formula; symmetry; case; method; remark; work function [eV]; experiment
YCuAs2; P4/nmm; (100) surface, 3.9 Å film; r²SCAN; -; 4.4; -
titanium niobium nitride Ti2NbN3; I4/mmm; (001) surface plane, film 12.8 angstroms in thickness; PBEsol; -; 3.3; -
cubic Heusler Mn3Ga; -; (110) surface plane, film 4.0 angstroms in thickness; LDA; "not the ground state; doubtful"; 5.0; -
tantalum silicide TaSi2; -; film, in (0001) orientation,, ca. 11 Å thick, outermost tantalum exchanged for titanium; r2SCAN+SOC; -; 3.9; -
calcium nickel zinc phosphide CaNiZnP2; I-4m2; (100) surface plane, film 5.8 angstroms in thickness; PBEsol; -; 4.2; -
GeTe; -; film, in (100) orientation,, ca. 12 Å thick, outermost germanium exchanged for cadmium; LDA; -; 5.0; -
TiTaCN; R3m; (11-20) surface, 7.7 Å film; r²SCAN; -; 3.5; -
yttrium cobalt germanide YCo2Ge2; I4/mmm; (100) surface plane, film 3.9 angstroms in thickness; PBEsol; -; 4.3; -
WC-type NbN; P-6m2; (11-20) surface, 5.9 Å film; r²SCAN; -; 4.1; NbN (phase not stated): work function = 3.92 eV
manganese phosphide MnP; Pnma; (100) surface plane, film 10.3 angstroms in thickness; PBEsol; -; 4.9; -
Zr2TeSe3; -; sheet; PW91; doubtful; 5.1; -
Al2Cu; P-3m1; (0001) surface, 18.7 Å film; r²SCAN; -; 4.3; -
PdPtSbSn; P3m1; (11-20) surface, 8.2 Å film; RPBE; -; 4.5; -
CSi3; P3m1; (11-20) surface plane, film 5.0 angstroms in thickness; PBEsol; -; 5.2; -
barium silicide BaSi2; P6/mmm; (11-20) surface plane, film 6.2 angstroms in thickness; PW91; -; 3.3; -
Ti-Mo compound TiMo; -; film, in (010) orientation,, parent-cubic {110} orientation, thickness of about 9 Å, with replacement of the outermost titanium by niobium; LDA; -; 4.9; -